DFT results

When a neutral P vacancy (site 2 of 3) in Ga2NP (P3m1) (36-atom cell, from the pure elements) is calculated with PBE, the energy of formation is 1.53 eV. When a neutral vacancy on the P sublattice in antifluorite Rh₂P (Rh-rich environment, 24 atoms per supercell) is calculated with PBEsol, the energy of formation is 3.17 eV. When a neutral vacancy on the vanadium sublattice in CsCl-type VMn (Mn-rich environment, 32 atoms per supercell) is calculated with SevenNet-l3i5 (machine-learned potential), the energy of formation is 1.48 eV. When a neutral H interstitial in spinel MgIn2O4 (Fd-3m) (28-atom cell, from the pure elements) is calculated with MACE-MPA-0 (machine-learned potential), the energy of formation is 0.61 eV. We ran LDA on a neutral Sr vacancy in tetragonal SrTiO3 (I4/mcm) (30-atom cell, from the pure elements) (remark: doubtful: it includes the strain energy of another functional's geometry) and found that its energy of formation is 9.52 eV. We ran PET-OMat-S (machine-learned potential) on a neutral In-on-As antisite (site 1 of 2) in In₃As₂Sb (P3m1) (24-site supercell, all Δμ = 0 relative to the elemental phases) and found that its energy of formation is 1.58 eV. When a neutral vacancy on the Zr sublattice (site 2 of 2) in Zr₂SiGeO₈ (C2) (24-site supercell, all Δμ = 0 relative to the elemental phases) is calculated with SCAN (remark: doubtful: it includes the strain energy of another functional's geometry), the energy of formation is 17.32 eV. We ran MS2 on a neutral vacancy on the P sublattice (site 2 of 5) in Ga₆P₅As (P3m1) (36-site supercell, all Δμ = 0 relative to the elemental phases) (remark: doubtful: it includes the strain energy of another functional's geometry) and found that its energy of formation is 3.39 eV.